Calculated properties

We ran r²SCAN on an O atom (bonded to 2 In and 2 Zn; 3.07 Å from the defect) at an O vacancy holding one H (charge -1; as H on metal; the missing O was bonded to 2 In and 2 Zn; nearest metals Zn at 1.9 Å, Zn at 2.0 Å, In at 2.2 Å, In at 2.4 Å and Zn at 3.3 Å) in amorphous In-Zn oxide (In:Zn = 1:2) (remark: such values missed their lab check; a learned potential made the glass; it may ionize in a larger cell; metals trap two of the electrons, and in HSE06 such forms are almost never as stable as charge +1) and found that its ¹⁷O QCC (C_Q) is 1.89 MHz and its η (EFG) is 0.58.
When [Ti(H3SiO4)2(H2O)4]²⁺(aq) (octahedral, singlet, ligand bound by 2 O, protonated at O ×6; ligand, in any protonation state: silicate) is calculated with ωB97M-V/SMD//B3LYP-D4 with no outer waters, the ε_HOMO is -11.810 eV, the LUMO level (possibly a diffuse orbital) is -0.909 eV, the continuum solvation free energy ΔG_solv is -930.1 kJ/mol and the magnitude of the dipole moment with the center of mass as origin is 20.85 D.
We ran r²SCAN on an O atom (bonded to 1 In and 2 Zn; 3.43 Å from the defect) at an O vacancy (charge 0; the missing O was bonded to 1 In, 1 Ga and 2 Zn; nearest metals In at 1.4 Å, Zn at 1.8 Å, Zn at 2.6 Å, Ga at 3.0 Å and Ga at 3.6 Å) in amorphous In-Ga-Zn oxide (In:Ga:Zn = 3:1:2) (remark: such values missed their lab check; a learned potential made the glass) and found that its ¹⁷O QCC (C_Q) is 3.24 MHz and its η (EFG) is 0.28.
We ran CCSD(T)//ωB97X-D3(BJ) on the gas-phase dissociative ionization e⁻ + pyrazine → C4H3N2 (SMILES [c]1cnccn1) + H⁺ + 2 e⁻ and found that its minimum energy thermochemically required for the reaction at 0 K is 18.19 eV.
When the removal of one surface atom as HfCl4(g) on a-HfO2 (6.7 OH/nm²) with 6.7 HCl/nm² adsorbed (1.20 nm² surface cell) is calculated with HSE06//r2SCAN+rVV10 (remark: not checked against measurements; a rebuilt layer, which a real surface needn't reach; an upper bound; one patch of a glass that a learned potential made), the lowest removal energy found among the sites, with any ligands supplied by the surface is 1.80 eV.
When the band of the symmetric C-H stretch of CH2 bonded to two C (mixed with the symmetric C-H stretch of CH2 bonded to C and Si; one mode per cell) at the reacting site after the step Si-H* + Si(nPr)Cl3 → Si-Si(nPr)Cl2* + HCl on H/Si(100)-(2×1) at 1 ML coverage (one H on each dimerized Si) (cell area 1.2 nm²) is calculated with r2SCAN+rVV10 (remark: the product may have lower forms), the mean bond distance of the stretching bonds is 1.098 Å, the Cartesian spring constant between the bonded atoms along the internuclear axis is 28.3 eV/Å² and the share of the assigned vibration in the band is 53 %.
We ran ωB97M-V//ωB97X-D3(BJ) on the gas-phase dissociation Sn(allyl)⁻ (rearranged) → Sn⁻ + allyl (remark: not checked against measurements) and found that its energy of dissociation at 0 K is 1.57 eV.
When gaseous Ge(tfac)2 (tfac: trifluoroacetylacetonato) is calculated with ωB97M-V//PBE0-D3(BJ), the ground-state spin multiplicity is 1.
We ran r2SCAN ΔSCF on r2SCAN+rVV10 geometries on an O atom (in C5MoO5; bonded to C, and to 3 Mo of the surface) of the adsorbed product of the step Mo(CO)6 → Mo(CO)5* + CO* on uncovered (110) face of molybdenum (θ = 0.89 nm⁻²) (remark: its lab check passed, but had no case like this; the product may have lower forms) and found that its binding energy of the O 1s photoemission line (zero at the Fermi level, calibrated using one measured line) is 531.76 eV.
When the reaction step from Al(CH3)3* and RuF5* to Al(CH3)3F* and RuF4* on the Ru(0001) facet is calculated with harmonic transition-state theory on r2SCAN+rVV10//rev-vdW-DF2 (remark: the same calculation in rev-vdW-DF2 missed its lab check on barriers; a lower path, on which other bonds change too, may exist; no saddle, as the path falls straight to the products; further bonds break past the saddle), the common logarithm of the rate constant of the forward reaction in s⁻¹ per site, at 200 °C and unit coverages is 8.6, the common logarithm of the rate constant of the forward reaction in s⁻¹ per site, at 300 °C and unit coverages is 9.3 and the common logarithm of the rate constant of the forward reaction in s⁻¹ per site, at 400 °C and unit coverages is 9.8.
When the Al adatom on Al-terminated L12 Al3Sc(210) (non-reconstructed surface, lowest-γ termination) is calculated with r²SCAN (remark: this method missed its lab check on pure metals' adatoms; this ideal face wouldn't be stable in equilibrium), the migration barrier along [001] is 0.12 eV, the energy barrier to migration at right angles to [001] is 1.85 eV and the energy barrier for migration transverse to [001] from the lowest metastable minimum on the path is 1.79 eV.
We ran r2SCAN+rVV10 on Al-doped m-HfO2 (P21/c), 6.25 cat% Al, with 1.56% compensating O vacancies (in-plane lattice fixed to the polar phase's (111) plane at -1% biaxial strain, most stable orientation of this phase, one Hf30Al2O63 special quasirandom structure) (remark: the monoclinic phase is strongly distorted) and found that its ECN(Al) is 4.6, its average bond length lav of Al is 1.865 Å, its ECN(Hf) is 6.2, its average bond length lav of Hf is 2.109 Å, its ECN(O) is 3.1 and its average bond length lav of O is 2.092 Å.
When the elementary step CH2OH* + * → CHOH* + H* on W(110) is calculated with harmonic transition-state theory on RPBE//rev-vdW-DF2, the log10 of the forward rate constant in s⁻¹ at 200 °C is 8.4, the log10 of the forward rate constant in s⁻¹ at 300 °C is 9.2, the log10 of the forward rate constant in s⁻¹ at 400 °C is 9.8 and the common logarithm of the rate constant of the back reaction in s⁻¹ per site, at 300 °C and unit coverages is 5.3.
We ran r²SCAN on the O–vacancy complex in rhodium metal (Rh) in Fm-3m (O coordination: 3 Rh, incl. E_f(vacancy), O source: O2 gas) (remark: not checked against measurements) and found that its heat of solution without zero-point correction is 1.32 eV and its ZPE-corrected solution energy is 1.34 eV.
We ran PBE0-D3(BJ)/SMD//B3LYP-D4 on Si–Si bond scission by OH⁻ in water for the silicon model cluster Si(SiH3)2F–SiH3 (3 extra explicit H2O, [etchant] = 1 M, associative pathway) (remark: this method missed its lab check; no saddle was found, so a constrained structure stands in for it) and found that its Gibbs free energy of TS2 (Si–Si bond cleavage) relative to the separated reactants at 25 °C is 21.4 kJ/mol.
We ran r²SCAN on an In atom (bonded to 6 O at 2.18 to 2.28 Å) in amorphous In-Zn mixed oxide with a molar In-to-Zn ratio of 1:1 (defect-free quenched configuration #2) (remark: such values missed their lab check, which had only other elements; a learned potential made the glass) and found that its ¹¹⁵In nuclear quadrupole coupling constant (C_Q) is 172 MHz and its η (EFG) is 0.29.